DFT results

According to DFT (LDA), Y4Sb3 in R-3m has a shear modulus of 26 GPa and a Young's modulus of 69 GPa.

According to Boltzmann equation in r2SCAN, with Na's mass set to 54.9, brizziite (NaSbO₃) (temperature: 300, mass of: Na, mass: 54.9) has a share of the lattice thermal conductivity that is tunnelling between modes at 300 K by the Boltzmann equation in r2SCAN, with one element's mass changed of 2.85 %, a share of the heat-carrying phonons' scattering that is by four-phonon collisions at 300 K by the Boltzmann equation in r2SCAN, with one element's mass changed of 10.2 %, a free path beyond which half of the heat is carried at 300 K by the Boltzmann equation in r2SCAN, with one element's mass changed of 43.0 nm, a lattice thermal conductivity along a at 300 K by the Boltzmann equation in r2SCAN, with one element's mass changed of 9.50 W/(m K), a lattice thermal conductivity along b at 300 K by the Boltzmann equation in r2SCAN, with one element's mass changed of 9.50 W/(m K) and a lattice thermal conductivity along c at 300 K by the Boltzmann equation in r2SCAN, with one element's mass changed of 3.14 W/(m K).